DFT results

tetragonal As2Ge2NbTi (P4mm) was studied in SevenNet-0 (machine-learned potential), where its elastic stiffness c44 equals 31.01 GPa, its ν_VRH equals 0.340, its polycrystalline longitudinal elastic wave velocity vl equals 5.126 km s⁻¹, its aggregate shear-wave velocity VS equals 2.525 km s⁻¹ and its Debye characteristic temperature from elastic data equals 327.0 K.

Within PET-MAD-S 1.6 (machine-learned potential), hexagonal CuSc3Si2Zn3 (P-62m) is found to have an elastic stiffness c44 of 85.78 GPa, a ν_VRH of 0.211, a polycrystalline longitudinal elastic wave velocity vl of 5.897 km s⁻¹, an aggregate shear-wave velocity VS of 3.568 km s⁻¹ and a Debye characteristic temperature from elastic data of 464.3 K.